Computed values

HfO2(-111) (monoclinic, fluorinated, F coverage 18.3 nm⁻²), surface Hf atom (bonded to 3 O and 4 F, and to F of the adsorbate; 2.2 Å below the adsorbate-free surface's top heavy atom) beside intact adsorbed CHF3, surface concentration Γ = 0.76 nm⁻²; r²SCAN ΔSCF on r²SCAN+rVV10 geometries (remark: its lab check passed, but had no case like this; the surface is metastable, as it has a lower form; less sure for a transition metal in a compound); E_B(Hf 4f7/2) − E_B(substrate Hf 4f7/2): 1.11 eV; Hf 4f7/2 XPS shift due to initial-state effects, measured from the substrate's own peak: 0.82 eV; final-state component of the Hf 4f7/2 CLS (referenced to the substrate line): 0.29 eV